monoclinic ZrO2, point defect Cu(Zr), M_tot = 0 μ_B at q = -1, M_tot = 1 μ_B at q = -2 / DD-r2SCAN (remark: the spin is unsure; such values missed their lab check) / emission linewidth at 0 K for electron capture by the -1 charge state 0.60 eV
α-quartz SiO2 [P3_221], C(Si)–F(O) pair, total magnetic moment 0 μB for q = +1 and 1 μB for q = 0, metastable configuration at q = +1 / hybrid DFT (HSE06) (remark: it has rearranged away from the named sites; such values missed their lab check) / emission linewidth at 0 K for electron capture by the +1 charge state 0.61 eV / emission FWHM at 0 K for hole capture in charge state 0 0.98 eV
monoclinic HfO2, C(O)–V(O) pair, 4-fold Hf-coordinated O site (mean distance 2.20 Å) and 3-fold Hf-coordinated O site (mean distance 2.08 Å), total magnetic moment 1 μB for q = -1 and 0 μB for q = -2, metastable configuration for q = -2 / hybrid DFT (HSE06) (remark: the host also self-traps holes; such values missed their lab check) / emission FWHM at 0 K for hole capture in charge state -2 0.47 eV
4H-SiC, Be(Si)–Cl(C) pair, hexagonal (h) C site and quasicubic (k) Si site, spin moment 0 μB (q = +1) and 1 μB (q = 0), metastable at q = +1 / DD-r2SCAN (remark: such values missed their lab check) / emission FWHM at 0 K for hole capture in charge state 0 0.49 eV
ordered Hf0.5Zr0.5O2 [Pc], point defect N(O), at an O site coordinated by 2 Hf and 2 Zr (mean distance 2.19 Å), magnetic moment 0 μB in charge state +7 and 1 μB in charge state +6, metastable configuration in charge state +6 / DFT (r2SCAN) (remark: it has rearranged away from the named sites; one charge is never the lowest (negative U); an unsure charge correction; a lower structure may be missing; the host also self-traps holes; such values missed their lab check) / emission FWHM at 0 K for hole capture in charge state +6 0.54 eV
cubic diamond (C), point defect Pd(C), M_tot = 3 μ_B at q = -1, M_tot = 2 μ_B at q = -2 / hybrid DFT (HSE06) (remark: such values missed their lab check) / emission FWHM at 0 K for hole capture in charge state -2 0.20 eV
corundum (Al2O3), C(O)–V(O) pair, M_tot = 0 μ_B at q = 0, M_tot = 1 μ_B at q = -1 / hybrid DFT (HSE06) (remark: a lower electronic state was found; such values missed their lab check) / emission linewidth at 0 K for electron capture by the 0 charge state 0.71 eV / emission FWHM at 0 K for hole capture in charge state -1 0.67 eV